Simulation summary

crystal; space group; system; functional; remark; ΔEf [eV]
hafnium zirconium nitride (Hf4ZrN4); I4/m; neutral Hf on the Zr site, 36-atom supercell, elemental reference states; r²SCAN; -; 0.25
HfZrCu6 intermetallic; Pmm2; neutral Cu monovacancy (site 4 of 4), 32-atom supercell, elemental reference states; PBEsol; -; 0.98
V4HfTiO10; Amm2; neutral O vacancy (next to 2 Ti and 2 V), 48-atom cell, from the pure elements; HSE06; -; 5.59
HfCu4Zn intermetallic; F-43m; neutral Hf on the Cu site, 24-atom supercell, elemental reference states; GAM; doubtful: it includes the strain energy of another functional's geometry; 3.05
copper cadmium germanium selenide (Cu2CdGeSe4); Pc; neutral Cu on the Ge site, 32-atom supercell, elemental reference states; HSE06; doubtful: it includes the strain energy of another functional's geometry; 2.19
Hf5ZrC3N3; Amm2; neutral Zr on the Hf site (next to 4 C and 2 N), 24-atom supercell, elemental reference states; r²SCAN; -; 0.10
Ta2NbWCo8 intermetallic; P3m1; neutral W on the Ta site (next to 12 Co, 3 Ta and 1 W), 36-atom supercell, elemental reference states; vdW-DF-cx; doubtful: it includes the strain energy of another functional's geometry; 0.81
titanium vanadium chromium carbide (Ti2V2CrC5); R3m; neutral Ti monovacancy (site 2 of 2), 40-atom supercell, elemental reference states; r²SCAN; doubtful; 7.89
SnGe7SeTe7; P1; neutral Ge monovacancy (site 4 of 7), 32-atom supercell, elemental reference states; LDA; doubtful: it includes the strain energy of another functional's geometry; 0.46
Nb2SSe3; P-6m2; neutral S on the Se site (site 3 of 3), 36-atom supercell, elemental reference states; rVV10; -; -0.57
Sc3BC3; P4/mmm; neutral Sc vacancy (6-fold site), 28-atom cell, from the pure elements; HSE06; doubtful: it includes the strain energy of another functional's geometry; 8.07
L12 UPb3; -; neutral U monovacancy, 32-atom supercell, U-rich conditions; PBEsol; not the ground state; -0.41
Ti3VMn4; P4/mmm; neutral Mn-on-V antisite, 32-atom cell, from the pure elements; optB86b-vdW; doubtful: it includes the strain energy of another functional's geometry; 0.62
Zn5S2SeTe2; I-4m2; neutral S monovacancy, 30-atom supercell, elemental reference states; PBEsol; -; 3.38
Ga4AlP3As2; Cm; neutral Ga monovacancy (site 4 of 4), 30-atom supercell, elemental reference states; PBEsol+D3(BJ); doubtful: it includes the strain energy of another functional's geometry; 4.39
YScRuAg; P4mm; neutral Y interstitial, 32-atom cell, from the pure elements; PBEsol; -; 4.67